Calculated properties

[DFT-HSE06] Ge4Hf4Ni (C2/m, No. 12), Zr at the Hf position (Zr(Hf)) (14-fold site), 1 in every 12 substituted: density of states within about 0.4 eV of the Fermi level = 0.356 states/eV per atom
[DFT-r2SCAN] hexagonal close-packed Ti, substitutional Ga (Ga(Ti)), 5.56% Ga substitution: density of states within about 0.4 eV of the Fermi level = 1.089 states/eV per atom
[r2SCAN+rVV10] CoRuTa10W8 (I4/mmm, No. 139): density of states within about 0.4 eV of the Fermi level = 0.621 states/eV per atom, energy of mixing from Ta5W4Ru and Ta5W4Co in the P4/mmm structure = 7.816 meV/atom
[MS1] BaMg6Sn2 (P4/mmm, No. 123), Al at the Mg position (Al(Mg)) (14-fold site), 1 in every 24 substituted: density of states within about 0.4 eV of the Fermi level = 0.344 states/eV per atom
[DFT-PBEsol] ordered Sn0.5Ge0.25Si0.25 (P6_3mc, No. 186): density of states within about 0.4 eV of the Fermi level = 0.242 states/eV per atom
[r2SCAN+SOC] In2Sr2Zn (C2/m, No. 12), neutral vacant Zn site (Va(Zn)), 30 atoms/cell: density of states within about 0.4 eV of the Fermi level = 0.650 states/eV per atom
[SG4] BRu (P-6m2, No. 187): density of states within about 0.4 eV of the Fermi level = 0.311 states/eV per atom
[MS1] AlRh6V (P4/mmm, No. 123), Au at the Rh position (Au(Rh)) (site 2 of 2), 1 in every 24 substituted: density of states within about 0.4 eV of the Fermi level = 0.689 states/eV per atom
[DFT (LDA)] Al8Ni6Zn (R-3, No. 148): density of states within about 0.4 eV of the Fermi level = 0.322 states/eV per atom
[DFT-r2SCAN] Al5Cu (P-6m2, No. 187), neutral vacant Al site (Va(Al)) (site 2 of 3), 24 atoms/cell: density of states within about 0.4 eV of the Fermi level = 0.373 states/eV per atom
[DFT-PBEsol] Cu2In2Pd2TiZr (P-4m2, No. 115), Sc at the Zr position (Sc(Zr)), 1 in every 4 substituted: density of states within about 0.4 eV of the Fermi level = 0.491 states/eV per atom
[OFR2] Au5Ca (P6/mmm, No. 191), Pd at the Au position (Pd(Au)) (8-fold site), 1 in every 30 substituted (remark: doubtful): density of states within about 0.4 eV of the Fermi level = 0.338 states/eV per atom
[DFT-r2SCAN] CdSn3Te4 (Pm-3m, No. 221) (remark: doubtful): density of states within about 0.4 eV of the Fermi level = 0.125 states/eV per atom
[DFT-r2SCAN] CuPdRhTi (Pmmm, No. 47), neutral Ti-on-Cu antisite defect (Ti(Cu)), 32 atoms/cell: density of states within about 0.4 eV of the Fermi level = 0.547 states/eV per atom
[DFT-r2SCAN] AlCeH2Ir (P6_3/mmc, No. 194): density of states within about 0.4 eV of the Fermi level = 0.639 states/eV per atom, spin polarisation near the Fermi level = 42.49 %, largest spin moment on one atom = 0.878 μB
[DFT-r2SCAN] Rh3W (P6_3/mmc, No. 194), In at the W position (In(W)), 1 in every 6 substituted (remark: doubtful: the average over energy may be far from the value at the Fermi level itself, and can even change the other way): density of states within about 0.4 eV of the Fermi level = 0.694 states/eV per atom
[DFT-PBEsol] CoRu5 (R32, No. 155): density of states within about 0.4 eV of the Fermi level = 0.969 states/eV per atom
[DFT-PBEsol] L12 TiCo3 (Pm-3m), Ir substituting for Co, 1 in 24: density of states within about 0.4 eV of the Fermi level = 1.336 states/eV per atom, spin polarisation near the Fermi level = -12.87 %, net spin moment of the cell = 5.027 μB, largest spin moment on one atom = 0.360 μB
[AM05] Hf3Zr3MnSn2 (P31m): density of states within about 0.4 eV of the Fermi level = 1.008 states/eV per atom
[r2SCAN+SOC] C3Nb3TaW2 (P3m1, No. 156): density of states within about 0.4 eV of the Fermi level = 0.361 states/eV per atom
[DFT-HSE06] Cu2NbSi4Zr (P4mm, No. 99), Ti at the Zr position (Ti(Zr)), 1 in every 4 substituted: density of states within about 0.4 eV of the Fermi level = 0.165 states/eV per atom
[DFT-PBEsol] VCrIr6 (P-6m2), Co substituting for Ir (site 2 of 2), 1 in 18: density of states within about 0.4 eV of the Fermi level = 0.667 states/eV per atom
[r2SCAN+SOC] As4P3SY8 (R-3m, No. 166), C at the P position (C(P)), 1 in every 6 substituted: density of states within about 0.4 eV of the Fermi level = 0.117 states/eV per atom
[DFT-r2SCAN] BaCuSn (P-6m2, No. 187), neutral Cu-on-Sn antisite defect (Cu(Sn)), 24 atoms/cell: density of states within about 0.4 eV of the Fermi level = 0.571 states/eV per atom
[DFT (LDA)] Ag16Ca4GeLa4Si15 (I4mm, No. 107): density of states within about 0.4 eV of the Fermi level = 0.267 states/eV per atom
[DFT-PBEsol] As2NbSi2Ti (P4mm, No. 99), Mo at the Ti position (Mo(Ti)), 1 in every 4 substituted: density of states within about 0.4 eV of the Fermi level = 0.279 states/eV per atom
[r2SCAN+D3(BJ)-ATM] MoP (P3m1, No. 156): density of states within about 0.4 eV of the Fermi level = 0.386 states/eV per atom
[PBEsol+D3(BJ)] BaBi4CaMg4 (Cmmm, No. 65): density of states within about 0.4 eV of the Fermi level = 0.114 states/eV per atom
[vdW-DF2] K2NiF4-type O4RuSr2: density of states within about 0.4 eV of the Fermi level = 0.483 states/eV per atom
[DFT-PBEsol] As3Ca2Cu4Ge (C222, No. 21), P at the As position (P(As)) (4-fold site), 1 in every 9 substituted: density of states within about 0.4 eV of the Fermi level = 0.278 states/eV per atom
[rev-vdW-DF2] orthorhombic B2Ru, Ge at the Ru position (Ge(Ru)), 1 in every 8 substituted: density of states within about 0.4 eV of the Fermi level = 0.287 states/eV per atom
[SG4] As4CuZr2 (P-4m2, No. 115), neutral vacant As site (Va(As)) (site 2 of 3), 28 atoms/cell: density of states within about 0.4 eV of the Fermi level = 0.279 states/eV per atom